First-principles data

Formula & Symmetry & Theory & Result \\
\hline
Ba3GeO & Pm-3m, No. 221 & r2SCAN+rVV10 & stiffness matrix element C11 88.4 GPa; stiffness matrix element C12 22.2 GPa; stiffness matrix element C44 26.6 GPa \\
Ir2VTe6 & C2/m, No. 12 & r²SCAN & stiffness matrix element C44 39.4 GPa; stiffness matrix element C55 46.8 GPa; stiffness matrix element C66 41.4 GPa; stiffness matrix element C15 9.0 GPa; stiffness matrix element C25 -5.0 GPa; stiffness matrix element C35 10.9 GPa \\